Simulation summary

Q: What does r2SCAN+rVV10 give for a neutral Al-site vacancy (V_Al) (next to 10 Al and 1 Mn) in MnCoAl₁₂ (Amm2, No. 38) (42-atom cell, from the pure elements)?
A: The defect formation enthalpy ΔHf is 0.55 eV.

Q: What does HSE12s give for a neutral Se-on-Te antisite (next to 1 Cd and 3 Hg) in Cd2Hg4Se3Te3 (Cm) (36-atom cell)?
A: The calculated widest DOS gap near the Fermi level EF is 0.366 eV and the calculated energy gap between occupied and unoccupied states is 0.366 eV.